Simulation summary

Within PBEsol at r2SCAN's lattice, C on O's site in HfO2 (space group Pca21) (charge +1, at a 4-fold site of O, C1 symmetry) is found to have a length of the defect's C-O bond of 1.440 angstrom.
Within r2SCAN+rVV10, a C atom (in C5HF6O2, which has no bond to the surface; bonded to O and 2 C; one of 2 alike) of reacted hexafluoroacetylacetone (enol) (split into C5HF6O2 (with no bond to the surface) and H (on N)) on GaN(0001), with NH2 on three in four of the top Ga atoms and NH3 on the rest (coverage 0.95 per nm²) (remark: the slab has an unscreened polarization field; other products may be lower) is found to have an internuclear distance of the carbon-oxygen bond of 1.26 angstrom, a C-C bond length (min) of 1.39 angstrom, a longest C–C bond of 1.54 angstrom and a height h above the top non-H atom of the adsorbate-free slab of 2.9 angstrom.
Within r2SCAN+rVV10, a C atom (bonded to O and 2 C; one of 2 alike) of intact adsorbed acetylacetone (enol) on hydroxylated (0001)-oriented α-Al$_{2}$O$_{3}$ slab with 5.1 singly coordinated and 5.1 bridging OH groups per nm² (surface concentration Γ = 0.73 nm⁻²) (remark: a bond of the surface opens) is found to have an internuclear distance of the carbon-oxygen bond of 1.31 angstrom, a C-C bond length (min) of 1.38 angstrom, a longest C–C bond of 1.49 angstrom and a height h above the top non-H atom of the adsorbate-free slab of 1.6 angstrom.
Within r2SCAN+rVV10, a C atom (in C4O4W; bonded to O and W, and to 2 W of the surface) of the adsorbed product of the step W(CO)5* → W(CO)4* + CO* (earlier: W(CO)6 dissociates at its bond to CO) on adsorbate-free W(110) (surface concentration Γ = 0.88 nm⁻²) (remark: the product may have lower forms) is found to have an internuclear distance of the carbon-oxygen bond of 1.40 angstrom, an internuclear distance of the carbon-tungsten bond of 2.10 angstrom, a minimum adsorbate–substrate bond length d(C–W) of 2.14 angstrom, a maximum C–W bond distance to the substrate of 2.23 angstrom and a height h above the top non-H atom of the adsorbate-free slab of 1.6 angstrom.
C$_{\mathrm{O}}$–La$_{\mathrm{Zr}}$ in monoclinic ZrO$_{2}$ (space group P2$_{1}$/c) (q = 0, 4-coordinate O site, point group C1) was studied in PBEsol at r2SCAN's lattice, where its length of the defect's C-O bond equals 1.388 angstrom.
A C atom (in C12H10Co2O6; bonded to O and Co, and to N of the surface; one of 2 alike) of reacted dicobalt hexacarbonyl tert-butylacetylene (rearranged) on bare AlN(10-10) (coverage 0.59 per nm²) was studied in r2SCAN+rVV10 (remark: other products may be lower), where its internuclear distance of the carbon-oxygen bond equals 1.28 angstrom, its internuclear distance of the carbon-cobalt bond equals 1.98 angstrom, its adsorbate–substrate bond distance d(C–N) equals 1.39 angstrom and its height h above the top non-H atom of the adsorbate-free slab equals 1.3 angstrom.